Simulation summary

| Formula | Space group | Method | Remark | Result |
|---|---|---|---|---|
| lanthanum rhodium gold germanide La$_2$Rh$_3$AuGe$_4$ | P$\bar{4}$m2 | DFT-r2SCAN | - | closest Rh–Ge contact distance 2.44 Å; closest Au–Ge contact distance 2.58 Å; closest La–Ge contact distance 3.26 Å |
| HfCo4Ag | F-43m | DFT-r2SCAN | - | magnetic moment per atom 0.99 μB/atom |
| silver palladium tin fluoride AgPdSn$_2$F$_{11}$ | C2/m | r2SCAN shifted to the HSE06 gap | - | n(0) 1.57; ion-clamped dielectric constant 2.47; refractive index n (λ = 589 nm) 1.62; birefringence Δn at long wavelengths 0.062; birefringence at 589 nm 0.103; E$_{onset}$ (direct absorption, α = 1/μm) 2.60 eV |
| cesium sodium neptunium bromide CsNaNpBr$_6$ | P$\bar{3}$1c | r2SCAN+U | - | E$_f$ -1.80 eV/atom |
| Li2MgGeO4 | Pmn21 | DFT-r2SCAN | - | magnitude of e²qQ/h at the Mg site 4.88 MHz; highest-frequency Mg NQR line 1.41 MHz; Ge-site V$_{zz}$ -1.13 ×10²¹ V/m²; asymmetry parameter of the electric field gradient at Ge 0.41; magnitude of e²qQ/h at the Ge site 5.38 MHz; highest-frequency Ge NQR line 0.884 MHz |
| magnesium iridium antimonide MgIrSb | F$\bar{4}$3m | DFT-r2SCAN | - | absorption cross section per unit volume of a small sphere in water from 400 to 700 nm 30 μm²/μm³; absorption cross section per unit volume of a small sphere in water from 700 to 1350 nm 6.8 μm²/μm³ |
| thallium magnesium fluoride TlMgF$_3$ | Pm$\bar{3}$m | DFT-HSE06 | - | calculated energy band gap 5.24 eV |
| W3Te2Se4 | P3m1 | r2SCAN+rVV10 | - | W 5d orbital occupancy per atom 5.1; normalized first moment of the occupied W 5d projected density of states about the VBM -3.09 eV; Te 5s orbital occupancy per atom 1.8; normalized first moment of the occupied Te 5s projected density of states about the VBM -11.38 eV; Te 5p orbital occupancy per atom 4.1; normalized first moment of the occupied Te 5p projected density of states about the VBM -3.32 eV |
| lanthanum iron gallium carbide LaFe$_2$Ga$_2$C | P4/mmm | DFT-r2SCAN | - | optical dielectric constant (real part, 633 nm) 2.0; imaginary part of the dielectric function at 633 nm 20 |
| NaMnSeS | Pmmn | r2SCAN + SOC | - | MCA constant 0.92 MJ/m³; E$_{MCA}$ 0.46 meV per magnetic atom |
| Ca2CeWO6 | R-3 | DFT-HSE06 | - | calculated energy band gap 1.32 eV |
| intermetallic Sr$_3$NiAg | C2/m | DFT-r2SCAN | - | plasma frequency 2.43 eV; square root of the mean-square Fermi velocity 3.30 ×10⁵ m/s; product of electrical resistivity ρ and carrier mean free path λ 31.2 ×10⁻¹⁶ Ω m²; lowest free-carrier plasma energy 2.05 eV; largest intraband plasma frequency 2.99 eV; resistivity–mean free path product along the best axis 23.0 ×10⁻¹⁶ Ω m² |
| intermetallic CaAg$_3$Ga$_2$ | Cmmm | DFT-r2SCAN | - | elastic constant C$_{11}$ 120 GPa; elastic constant C$_{12}$ 50.1 GPa; elastic constant C$_{13}$ 46.6 GPa; elastic constant C$_{22}$ 112 GPa; elastic constant C$_{23}$ 52.3 GPa; elastic constant C$_{33}$ 157 GPa |
| Ba5In2As | I4/mcm | DFT-r2SCAN | - | number of interstitial electrons per formula unit 0.09 |
| intermetallic LaGa$_3$ | P6$_3$/mmc | DFT-r2SCAN | - | unscreened free-electron (Drude) plasma energy 3.95 eV; minimum unscreened plasma energy over polarizations 2.89 eV; lowest plasmon excitation energy 13.21 eV; negative of the ratio of the real to the imaginary part of the permittivity at 633 nm 0.46; solar absorptance α$_s$ (opaque) 36 %; visible light transmission (VLT) through a 10 nm film 20 % |
| Rb$_2$TlZrOF$_5$ | I4mm | DFT-HSE06 | - | calculated direct gap E$_g$^dir 5.32 eV; calculated E$_g$^SOC 5.06 eV; calculated smallest direct gap including spin–orbit coupling (SOC) 5.08 eV |
| MgCrF5 | Immm | r2SCAN+U | - | m*$_{DOS}$ (electrons) 3.1 m_e; effective DOS N$_c$ (T = 300 K) 1.4e+20 cm⁻³; spacing of the two lowest conduction bands in the spin channel of the CBM 0.28 eV; m$_h$* 22 m_e; hole DOS effective mass 15 m_e; effective density of states in the valence band at room temperature 1.5e+21 cm⁻³ |
| strontium cobalt fluoride SrCo$_2$F$_6$ | P$\bar{3}$1m | r2SCAN+U | - | m*$_{DOS}$ (electrons) 26 m_e; effective DOS N$_c$ (T = 300 K) 3.4e+21 cm⁻³; spacing of the two lowest conduction bands in the spin channel of the CBM 0.00 eV; energy offset to the CBM of the other spin channel 0.37 eV; m$_h$* 20 m_e; hole DOS effective mass 15 m_e |
| Ba2MgGe2O7 | P-421m | DFT-r2SCAN | - | effective mass of electrons 0.43 m_e |
| intermetallic VPt$_5$ | Cmmm | DFT-r2SCAN | - | net magnetization 0.16 T; spin polarization of the density of states at the Fermi level 28 % |
| rhodium iridium germanide RhIrGe$_2$ | Pmn2$_1$ | DFT-r2SCAN | - | density of states at the Fermi level 0.48 per eV per atom |
| WS$_8$Cl$_6$ | P$\bar{1}$ | r2SCAN+rVV10 | - | elastic constant C$_{11}$ 24.2 GPa; elastic constant C$_{12}$ 7.9 GPa; elastic constant C$_{13}$ 7.1 GPa; elastic constant C$_{22}$ 24.2 GPa; elastic constant C$_{23}$ 7.5 GPa; elastic constant C$_{33}$ 16.1 GPa |
| C$_{15}$H$_{13}$FN$_2$O | C2 | r2SCAN+rVV10 | - | mean Bader atomic volume of carbon 10.1 Å^3; mean Bader atomic volume of hydrogen 5.9 Å^3; mean Bader atomic volume of oxygen 17.4 Å^3; mean Bader atomic volume of nitrogen 16.3 Å^3; mean Bader atomic volume of fluorine 15.7 Å^3 |
| promethium neptunium nitride Pm$_2$NpN$_4$ | Pbam | DFT-HSE06 | 4f levels left out | calculated direct gap E$_g$^dir 2.51 eV |